DFT results

Calculations on platinum (111) surface, bare before adsorption, with 30.0 × 10¹⁴ O atoms/cm² adsorbed (0.80 nm² surface cell) with r2SCAN+rVV10 (remark: a rebuilt layer, which a real surface needn't reach; from a provisional projection; r2SCAN+rVV10's magnetism here may be an artefact) yield a mean ICOHP in the starting surface of the platinum–platinum back bonds that remain intact, surface Pt subsequently bonded to 1 added O of -1.03 eV and a mean ICOHP of the intact Pt–Pt back bonds after modification, for surface Pt bonded to 1 added O of -0.95 eV.